formula & space group & system & theory & remark & result \\
\hline
in-layer Co interstitial in free-standing InSe monolayer & - & - & rev-vdW-DF2 & not checked against measurements & charge-neutral formation energy, hcp Co reference 1.82 eV \\
h-BN & - & P in an interstitial position & DD-RSH-CAM & a lower state may be missing; a further charge may be stable; this method missed its lab check & lowest stable charge state -3 e \\
cubic Y2O3 & Ia-3 & Hf at the Y position, Y site with O coordination number 6 and average bond distance 2.28 Å, supercell moment 1 μB for charge 0, 0 μB for charge -1, metastable atomic arrangement for charge 0 & DD-r2SCAN & a lower electronic state was found; such values missed their lab check & E_rel (q = 0, from the q = -1 geometry) 1.30 eV; SHR in charge state 0, from the geometry of charge state -1 44; effective vibrational energy ħΩ of the charge 0 state along the 0/-1 configuration coordinate 25 meV; E_rel (q = -1, from the q = 0 geometry) 1.03 eV; SHR in charge state -1, from the geometry of charge state 0 42; effective vibrational energy ħΩ of the charge -1 state along the 0/-1 configuration coordinate 19 meV \\
NH2NH adsorbed on Rh(211) precovered with 1.7 (Cp) per nm² & - & 1.78 nm² cell & optB88-vdW//rev-vdW-DF2 & the same calculation in rev-vdW-DF2 missed its lab check on clean surfaces; the search may have missed a lower arrangement of the layer & energy of formation from NH3(g) and H2(g) 0.51 eV \\
amorphous In-Ga oxide (In:Ga = 2:1) & - & In atom (bonded to 6 O at 2.09 to 2.28 Å), defect-free, quenched sample 6 & HSE06 on r2SCAN geometries & such values missed their lab check, which had only other elements; a learned potential made the glass & QCC C_Q for In-115 -99 MHz \\
SiHF3(ads) → SiHF2(ads) + F(ads) on HfSi(210) (Si termination, b < c < a setting) & - & - & harmonic transition-state theory on optB88-vdW//rev-vdW-DF2 & the same calculation in rev-vdW-DF2 missed its lab check on barriers & log10 k_fwd (s⁻¹) at 200 °C 10.8; log10 k_fwd (s⁻¹) at 300 °C 11.1; log10 k_fwd (s⁻¹) at 400 °C 11.4; log10 of the reverse rate constant in s⁻¹ at 300 °C, per site at unit coverages 8.2; common logarithm of the reaction probability per molecule striking the surface from the gas at 300 °C 0.0 \\
hexagonal V2AlC & P6_3/mmc & interstitial Mn diffusion & PBEsol on r2SCAN geometries & - & local magnetic moment on Mn in the transition state 1.81 μB \\
monoclinic HfO2 & - & Ba–Zr complex (Ba(Hf)–Zr(Hf)), charge -1, spin 1/2, about C1 symmetry, nucleus: O with 3 Hf at 2.05 to 2.12 Å, 2.66 Å from the atom with the most spin & r2SCAN on HSE06 geometries & this charge is never the stable one; in a test radical the isotropic part was over 25% off the all-electron value & isotropic ¹⁷O HFCC -7.62 MHz; uniaxial hyperfine constant b of the oxygen-17 nucleus (A∥ = a + 2b) -4.89 MHz \\
(0001) face of beta-Si3N4 carrying 6.0 NH2 and 6.0 NH groups per square nanometer & - & etch step (*N)2(*NH)SiCl + Cl2(g) → (*N)(*NH)SiCl2 + *NCl (Cl2 breaking the Si-N back bond (to *N)), 1.50 nm² surface cell & transition-state theory on r2SCAN+rVV10 & this method missed its lab check on barriers; a lower path may exist & common logarithm of the rate in s⁻¹ per empty site for crossing the barrier from the gas at 1 Torr and 250 °C -27.7; common logarithm of the rate in s⁻¹ per empty site for crossing the barrier from the gas at 1 Torr and 600 °C -15.9; log10 of the rate constant in s⁻¹ for reaction from the adsorbed state at 25 °C -51.1; log10 of the rate constant in s⁻¹ for reaction from the adsorbed state at 250 °C -24.0; log10 of the rate constant in s⁻¹ for reaction from the adsorbed state at 600 °C -9.6 \\
sapphire (Al2O3) & - & F–H complex (F(O)–H(i)), M_tot = 1 μ_B at q = +3, M_tot = 0 μ_B at q = +2, metastable state at q = +3 & DD-r2SCAN & the pair isn't bound at some charges; such values missed their lab check & E_rel (q = +3, from the q = +2 geometry) 1.60 eV; SHR in charge state +3, from the geometry of charge state +2 24; effective vibrational energy ħΩ of the charge +3 state along the +3/+2 configuration coordinate 60 meV; E_rel (q = +2, from the q = +3 geometry) 1.73 eV; SHR in charge state +2, from the geometry of charge state +3 24; effective vibrational energy ħΩ of the charge +2 state along the +3/+2 configuration coordinate 65 meV \\
TiSi2(001) (Strukturbericht C54, clean surface) & - & surface Si atom (bonded to 2 Si and 4 Ti, and to Si of the adsorbate; 0.1 Å above the adsorbate-free surface's top heavy atom; one of 2 alike) beside intact adsorbed SiH3, at a coverage of 0.64/nm² & r2SCAN ΔSCF on r2SCAN+rVV10 geometries & its lab check passed, but had no case like this; the thin slab distorts; the surface is metastable, as it has a lower form & Si 2p3/2 core-level binding energy relative to EF (calibrated against one experimental peak) 99.18 eV; EB(Si 2p3/2) − EB(substrate Si 2p3/2) 0.21 eV; initial-state component of the Si 2p3/2 binding energy shift with respect to the substrate line 0.26 eV; final-state (screening) contribution to the Si 2p3/2 binding energy shift from the substrate line -0.05 eV \\
hafnium in place of an ruthenium atom in amorphous Ru50Zr50 & - & avg. over sites & RPBE on r2SCAN geometries & not checked against measurements; a learned potential made the glass; only 2 sites gave a value; sites were chosen for an easy hop of the host's atom & barrier to jump into a neighbouring Ru vacancy 0.92 eV \\